{"formula": "dissociation of adsorbed RuF into adsorbed Ru and F on Al-terminated RuAl(100)", "xc": "rev-vdW-DF2", "remark": "an earlier saddle may be higher", "stretched Ru-F bond length in the TS geometry (bond breaking) [Å]": 3.14, "abs(ν_imag) at the TS, rigid slab [1/cm]": 80, "net adsorbate charge at the transition state from Bader analysis [e]": -2.79, "ΔE_ZPE‡ for the forward reaction [eV]": -0.01}